orthorhombic TiNiGeSi (Pmn21, no. 31) / PET-OMat-S (machine-learned potential) / lowest ω_opt(Γ) (< 0 if imaginary) 72.77 cm-1
monoclinic Ge13C3 (Cm, no. 8) / MACE-MPA-0 (machine-learned potential) / lowest ω_opt(Γ) (< 0 if imaginary) 69.70 cm-1
orthorhombic SiO2 (Imma, no. 74), (100) plane strained biaxially by +1.6%, remaining dimensions unchanged / non-SCC DFTB (tight binding) / lowest ω_opt(Γ) (< 0 if imaginary) 53.94 cm-1
rhombohedral Pb3CdTe4 (R-3m, no. 166) / PET-OMat-S (machine-learned potential) / lowest ω_opt(Γ) (< 0 if imaginary) 10.89 cm-1